| Crystal | Space group | Case | lab value | Functional | Remark | Result |
|---|---|---|---|---|---|---|
| orthorhombic TiB4 | Immm, orthorhombic | - | - | r²SCAN | - | ratio of the second-greatest to the greatest of the three principal plasma energies 0.94; share of sunlight that a flat surface absorbs 48 %; transmittance of daylight through a film 10 nm thick 26 %; plasmonic quality −ε1/ε2 at 350 nm 0.05; reflectance at 350 nm 41 %; contrast of the reflectance between polarisations at 350 nm 22 points |
| Sc2Pt6B | Fm-3m | - | - | PBEsol | - | volume 14.9 Å³/atom |
| tetragonal Cu2WTe4 | I-42m, tetragonal | - | - | HSE06 | - | calculated band gap 1.18 eV |
| ZnInAlGeN4 | I-4 | - | - | r2SCANh | - | calculated band gap 2.69 eV |
| rhombohedral CsY4BiTe4 | R-3m, rhombohedral | - | - | r²SCAN | - | magnetic moment 0.00 μB/atom |
| (11-20) hexagonal Tm5Pb3Ge surface | P6_3/mcm, hexagonal | - | - | PBEsol | - | surface energy 1.15 J/m2 |
| trigonal Hf4CN3 | P-3m1, trigonal | - | - | r²SCAN | - | root-mean-square Fermi velocity 7.09 10⁵ m/s; plasma frequency along a 5.17 eV; plasma frequency along b 5.17 eV; plasma frequency along c 3.14 eV |
| NiPtO3 | R3c | - | - | HSE06 | - | calculated least direct gap 2.67 eV; density 9.74 g/cm³; energy above competing phases 29 meV/atom |
| monoclinic Cs5SnP3 | P2_1/c, monoclinic | - | - | r²SCAN | - | lattice thermal conductivity along a at 300 K by the Boltzmann equation in r2SCAN 0.29 W/(m K); lattice thermal conductivity along b at 300 K by the Boltzmann equation in r2SCAN 0.28 W/(m K); lattice thermal conductivity along c at 300 K by the Boltzmann equation in r2SCAN 0.28 W/(m K); free path beyond which half of the heat is carried at 300 K by the Boltzmann equation in r2SCAN 9.6 nm; mean lattice thermal conductivity with one isotope of each element at 300 K by the Boltzmann equation in r2SCAN 0.28 W/(m K); share of the heat-carrying phonons' scattering that is by four-phonon collisions at 300 K by the Boltzmann equation in r2SCAN 13.0 % |
| cubic Mg6AsP3 | Ia-3, cubic | - | - | r²SCAN | - | shear modulus 35 GPa; Young's modulus 87 GPa |
| tetragonal Cs2CrH5 | P4/mmm, tetragonal | - | - | r²SCAN | - | shear modulus 13 GPa; Young's modulus 31 GPa |
| Mg2HgZn2Se5 | I-4m2 | - | - | r2SCAN+rVV10 | - | lattice thermal conductivity in its best direction at 300 K by the Boltzmann equation in r2SCAN 3.23 W/(m K) |
| Al3SnGeSb3 | R3m | - | - | r2SCAN+rVV10 | - | formation energy -0.14 eV/atom |
| cubic CsSb2O6 | Fd-3m, cubic | - | - | r2SCAN+rVV10 | - | magnetic moment 0.11 μB/atom |
| orthorhombic Sc2SeS2 | Immm, orthorhombic | - | - | evGW0 from r2SCAN | - | least direct gap by evGW0 3.27 eV |
| CoBO3 | Ama2 | (101) surface | - | r²SCAN | may be polar | surface energy 0.85 J/m2 |
| monoclinic AgGeTaO5 | C2/c, monoclinic | - | - | TASK | - | calculated excess of the least direct gap over the band gap in TASK 0.08 eV |
| orthorhombic SiC (carborundum) | Pbam, orthorhombic | (100) surface | SiC (cubic, F-43m): ionisation energy = 7 eV (photoemission threshold) | r²SCAN | - | ionization potential 5.49 eV |
| Nb2VO6 | P42/mnm | - | - | r²SCAN | - | largest atomic moment 1.89 μB; magnetisation 0.00 T; lead of parallel spins over the best other order -16 meV per magnetic atom |
| triclinic PdPo7O16 | P1, triclinic | - | - | r²SCAN | - | shear modulus 46 GPa; Young's modulus 120 GPa |
| (110) cubic Mn2TiGe surface | Fm-3m, cubic | - | - | r²SCAN | - | surface energy 1.49 J/m2 |
| cubic Cr3Ga | Fm-3m, cubic | - | - | HSE06 | - | calculated band gap 0.00 eV |
| hexagonal MoTe2 (molybdenum(IV) telluride) | P6_3/mmc, hexagonal | - | - | HSE06+D3 | - | magnetic moment 0.00 μB/atom |
| Pt5AsSe3 | P21 | - | - | r²SCAN | - | volume 18.7 Å³/atom |
| monoclinic Au2SnS2 | P2_1/c, monoclinic | - | - | r²SCAN | - | volume 27.0 Å³/atom |
| cubic PtGeS | P2_13, cubic | - | - | r²SCAN | - | volume 17.2 Å³/atom |
| orthorhombic AgSi2P3 | Cmc2_1, orthorhombic | - | - | Meep, on r2SCAN with the gap of HSE06 | - | wire-grid extinction ratio at 365 nm 32.9 dB; wire-grid transmittance at 365 nm 59 % |
| (013) orthorhombic CaAlSi surface | Pnma, orthorhombic | - | - | r²SCAN | - | surface energy 0.71 J/m2 |
| orthorhombic CsDySb2Te5 | Pnma, orthorhombic | temperature: 300 | - | r²SCAN | - | lattice thermal conductivity in its best direction at 300 K by the Boltzmann equation in r2SCAN 0.75 W/(m K); mean lattice thermal conductivity with one isotope of each element at 300 K by the Boltzmann equation in r2SCAN 0.42 W/(m K); share of the heat-carrying phonons' scattering that is by four-phonon collisions at 300 K by the Boltzmann equation in r2SCAN 15.0 %; free path beyond which half of the heat is carried at 300 K by the Boltzmann equation in r2SCAN 5.1 nm; lattice thermal conductivity along a at 300 K by the Boltzmann equation in r2SCAN 0.26 W/(m K); lattice thermal conductivity along b at 300 K by the Boltzmann equation in r2SCAN 0.75 W/(m K) |
| tetragonal LuB4 (lutetium tetraboride) | P4/mbm, tetragonal | - | - | r²SCAN | - | root-mean-square Fermi velocity 7.01 10⁵ m/s; plasma frequency along a 2.99 eV; plasma frequency along b 2.99 eV; plasma frequency along c 4.27 eV |
| orthorhombic Cu3GaS4 | Pmn2_1, orthorhombic | - | - | r²SCAN | - | volume 17.9 Å³/atom |
| Ga3AsS3 | Pmm2 | - | - | r²SCAN | - | formation energy -0.69 eV/atom |